First-principles data

With r2SCAN+rVV10, we obtain for intermetallic YRhZn4 [F-43m, cubic] a calculated minimum direct band gap of 0.940 eV.

Calculations on Ga2Al2NAs3 [P-4m2, tetragonal] ((001) biaxial strain, ε∥ = +2.25%, ε⊥ = 0) with N12-SX yield a calculated minimum direct band gap of 1.296 eV and a median energy of optical transitions of 5.208 eV.

Calculations on C6H6BFO2 [P21/c] (+1% biaxial strain in the (010) plane) with HSE06+D3 yield a calculated minimum direct band gap of 4.994 eV, a directionally averaged hole effective mass (harmonic mean) of 3.443 m₀, a strain energy of -0.035 meV atom⁻¹ and a ⟨σ∥⟩ (tension positive) of 0.315 GPa.

With r2SCAN0, we obtain for C5H13N3O3 [P-1, triclinic] (biaxial ε∥ = +1%, (001) plane) a calculated minimum direct band gap of 6.824 eV.

With HSE, we obtain for La2BiSbO6 [R3, rhombohedral] (with the lattice vectors of Y2BiSbO6) a calculated minimum direct band gap of 4.168 eV.

With HSE06+D3, we obtain for hexachlorobenzene (C6Cl6) (biaxial ε∥ = +1%, (100) plane) a calculated minimum direct band gap of 4.654 eV, a strain energy of -0.217 meV atom⁻¹ and a ⟨σ∥⟩ (tension positive) of 0.096 GPa.

Calculations on BaMgLaTaO6 [F-43m, cubic] with HSE yield a calculated minimum direct band gap of 5.128 eV.

Calculations on BaScAgTe3 [Cmcm] with PBE0-1/3 yield a calculated minimum direct band gap of 2.395 eV.

With HSE, we obtain for alpha-quartz germanium dioxide [P3121, trigonal] (+1.5% [1-100] uniaxial strain) a calculated minimum direct band gap of 5.597 eV. As measured, unstrained GeO2 (hexagonal, quartz type, P3121) has a band gap of 6.6 eV.

With M05-2X, we obtain for the barium zirconium titanium nitride Ba2ZrTiN4 [P4mm, tetragonal] a calculated minimum direct band gap of 4.907 eV.

With HSE06+D3, we obtain for bcc Ar [Im-3m] a calculated minimum direct band gap of 10.19 eV. As measured, Ar (fcc, Fm-3m) has a band gap of 14.2 eV.

With HSE, we obtain for strontium nitride (Sr3N2) [C2/m, monoclinic] (+1.5% [100] uniaxial strain) a calculated minimum direct band gap of 1.556 eV.